Calculated properties

Formula & Symmetry & Case & Functional & Remark & Result \\
\hline
In5As3S3 & Pmm2 & temperature: 300 & DFT-r2SCAN & - & mean lattice thermal conductivity with one isotope of each element at 300 K by the Boltzmann equation in r2SCAN 5.27 W/(m K); share of the heat-carrying phonons' scattering that is by four-phonon collisions at 300 K by the Boltzmann equation in r2SCAN 26.9 %; free path beyond which half of the heat is carried at 300 K by the Boltzmann equation in r2SCAN 115.9 nm \\
Ga$_2$Si$_2$O$_7$ & C2/c, monoclinic & temperature: 300 & DFT-r2SCAN & - & mean lattice thermal conductivity with one isotope of each element at 300 K by the Boltzmann equation in r2SCAN 12.54 W/(m K); share of the heat-carrying phonons' scattering that is by four-phonon collisions at 300 K by the Boltzmann equation in r2SCAN 9.8 %; free path beyond which half of the heat is carried at 300 K by the Boltzmann equation in r2SCAN 114.0 nm \\
Bi$_8$Te$_3$ & R-3m, rhombohedral & - & r2SCAN+rVV10 & without scattering by electrons; metallic, and in good metals electrons carry most of the heat; the lattice part leaves out scattering by electrons, so may be too high & mean lattice thermal conductivity with one isotope of each element at 300 K by the Boltzmann equation in r2SCAN 1.56 W/(m K) \\
Ba$_3$Ta$_6$Si$_4$O$_{26}$ & P-62m, hexagonal & temperature: 300 & DFT-r2SCAN & - & mean lattice thermal conductivity with one isotope of each element at 300 K by the Boltzmann equation in r2SCAN 3.50 W/(m K); share of the heat-carrying phonons' scattering that is by four-phonon collisions at 300 K by the Boltzmann equation in r2SCAN 8.3 %; free path beyond which half of the heat is carried at 300 K by the Boltzmann equation in r2SCAN 28.9 nm \\
Mg3In2Se6 & R-3m & temperature: 300 & r2SCAN+rVV10 & - & mean lattice thermal conductivity with one isotope of each element at 300 K by the Boltzmann equation in r2SCAN 3.31 W/(m K); share of the heat-carrying phonons' scattering that is by four-phonon collisions at 300 K by the Boltzmann equation in r2SCAN 13.0 %; free path beyond which half of the heat is carried at 300 K by the Boltzmann equation in r2SCAN 29.0 nm \\
Zn$_2$AlO$_2$N & Cmc2$_1$, orthorhombic & temperature: 300 & DFT-r2SCAN & - & mean lattice thermal conductivity with one isotope of each element at 300 K by the Boltzmann equation in r2SCAN 27.08 W/(m K); share of the heat-carrying phonons' scattering that is by four-phonon collisions at 300 K by the Boltzmann equation in r2SCAN 7.0 %; free path beyond which half of the heat is carried at 300 K by the Boltzmann equation in r2SCAN 152.1 nm \\
Cu2InS3 & Fdd2 & - & DFT-r2SCAN & without scattering by electrons; metallic, and in good metals electrons carry most of the heat; the lattice part leaves out scattering by electrons, so may be too high & mean lattice thermal conductivity with one isotope of each element at 300 K by the Boltzmann equation in r2SCAN 10.85 W/(m K) \\